Calculated properties

4H-carborundum, substitutional tantalum on the carbon site (Ta_{C}), 4H, C k site, +1 charge state, off-center Ta by r2SCAN meta-GGA → on-site force constant of Ta (softest direction) 18.4 eV/Å², on-site force constant of Ta (intermediate direction) 37.6 eV/Å², on-site force constant of Ta (stiffest direction) 37.7 eV/Å²
IGZO in R3m, substitutional tantalum on the gallium site (Ta_{Ga}), ordered structure, +2 charge state by r2SCAN meta-GGA → on-site force constant of Ta (softest direction) 31.7 eV/Å², on-site force constant of Ta (intermediate direction) 45.5 eV/Å², on-site force constant of Ta (stiffest direction) 45.5 eV/Å²
zinc-blende GeSi in F-43m, Ta on Ge's site, ordered model, charge -1, 2 unpaired electrons by DFT (PBEsol) (remark: from a small supercell, whose images affect the defect strongly) → on-site force constant of Ta (in any direction) 15.3 eV/Å²
cubic boron monoarsenide in F-43m, tantalum in an interstitial position (Ta_{i}), q = +1 by DFT (PBEsol) (remark: from a small supercell, whose images affect the defect strongly) → on-site force constant of Ta (softest direction) 27.4 eV/Å², on-site force constant of Ta (intermediate direction) 27.4 eV/Å², on-site force constant of Ta (stiffest direction) 38.4 eV/Å²
elemental silicon, tantalum at a substitutional site (Ta_{Si}), q = +1, with off-site relaxation of the tantalum atom by DFT (PBEsol) (remark: from a small supercell, whose images affect the defect strongly) → on-site force constant of Ta (softest direction) 7.3 eV/Å², on-site force constant of Ta (intermediate direction) 18.4 eV/Å², on-site force constant of Ta (stiffest direction) 18.4 eV/Å²